Cleavage through a sheet of Ag on Cu sites in the (111) plane of Cu (Fm-3m) (18.09 Ag per nm² or 1 per primitive cell of the plane, neutral cell, cut between atomic planes 2.06 Å apart) was studied in r²SCAN, where its rigid separation energy (at a rigid opening of 2.2 Å) equals 1.934 J/m² and its rigid separation energy (rigidly separated, far apart) equals 2.115 J/m².

Within r²SCAN, (0001) cleavage through a layer of substitutional Co on Ru sites in Ru (P63/mmc) (15.79 Co per nm² or 1 per primitive cell of the plane, neutral cell, cut between atomic planes 2.13 Å apart) is found to have a rigid separation energy (rigidly separated, far apart) of 4.830 J/m².